crystal; symmetry; system; theory; remark; result
L1₁-ordered PtCu; -; -; DFT-LDA; -; mean Fermi velocity 7.681 10⁵ m/s
fluorite-type PtSn2; -; -; MS2; doubtful; mean Fermi velocity 8.808 10⁵ m/s
hcp La; -; ε_biax = +0.8% in the (0001) plane; TPSS; doubtful; mean Fermi velocity 3.419 10⁵ m/s
α-Co; P63/mmc; +3.6% (0001) biaxial strain, out-of-plane dimension fixed; DFT (PBEsol); doubtful; mean Fermi velocity 3.284 10⁵ m/s
Ni3Pd; Cmmm; at 16 GPa; WC; -; "mean Fermi velocity 2.892 10⁵ m/s; spin polarisation near the Fermi level -57.00 %; largest spin moment on one atom 0.658 μB"
PbSnCTe; R3m; -; rVV10; -; mean Fermi velocity 3.358 10⁵ m/s
LaSi2; P6/mmm; -; DFT (PBEsol); doubtful; mean Fermi velocity 5.291 10⁵ m/s
NaAs; P4/mmm; -; SCAN; -; mean Fermi velocity 12.37 10⁵ m/s